rhombohedral gallium selenide Ga3Se4(0001) surface (R-3m, rhombohedral) was studied in r2SCAN+rVV10, where its surface energy equals 0.15 J/m2.
Tb2OsAl4Si2 (I4/mmm) was studied in DFT (r2SCAN), where its volume equals 19.0 Å³/atom.